First-principles data

A (100) surface slab of AlAgO₂ (thickness ≈ 11 Å) was studied in DFT-HSE06, where its calculated band gap equals 1.79 eV.
Neutral V_Pd in Pd₃Ba₄ (space group #220) (supercell size: 28 atoms) was studied in DFT-r2SCAN, where its mean outward shift of the defect site's first shell of neighbours equals 0.083 Å and its largest shift of a host atom equals 0.127 Å.
Within DFT-r2SCAN, the (11-20) surface of 1T-PdSe₂ (5.6 Å thick film) is found to have a density of states within about 0.2 eV of the Fermi level of 0.414 states/eV per atom.
O_N (site 1 of 2) in Al₆N₂P₃As (space group #8) (on 1 of 6 sublattice sites) was studied in DFT-r2SCAN, where its lattice constant a equals 13.50 Å, its lattice constant b equals 3.699 Å, its lattice constant c equals 8.494 Å, its mean distance from the doped site to its 4 nearest neighbours equals 2.159 Å and its change in volume per atom equals 1.500 %.